HSE predicts that N on As's site next to Se on As's site in zinc-blende GaAs (F-43m) (charge 0, spin 1/2, about Cs symmetry, nucleus: As with 4 Ga at 2.44 to 2.50 Å, 2.5 Å from the atom with the most spin, mean of 2 alike) (remark: this charge is never the stable one; the cell is far too small for this state) has an eQV_zz/h at the ⁷⁵As nucleus of 30.7 MHz, an asymmetry parameter η of 0.37, a net spin within the atom's Voronoi cell of 0.032 electrons, a s-projected spin magnetization within the atom's PAW sphere of 0.007 electrons, a spin-up minus spin-down p occupation in the atom's PAW sphere of 0.009 electrons and an integrated d spin density inside the atomic PAW sphere of 0.001 electrons.